DFT results

HSE06 (partly with r2SCAN force constants) + T-matrix and Boltzmann transport gives silicon-site tin in 4H-carborundum [P6_3mc] (polytype 4H, site Si_h, defect charge q = 0, directional avg.) (remark: the same calculation in r2SCAN missed its lab check; from a small supercell, whose images affect the defect strongly) a lattice heat conductivity for 1 × 10¹⁷ defects per cubic centimetre at 300 K of 466 W m-1 K-1, a lattice thermal conductivity at 300 K for a defect concentration of 1 × 10¹⁸ cm⁻³ of 430 W m-1 K-1, a phonon contribution to the thermal conductivity at 300 K with 1 × 10¹⁹ defects per cm³ of 328 W m-1 K-1 and a 300 K lattice thermal conductivity at a defect density of 1E20 cm-3 of 175 W m-1 K-1.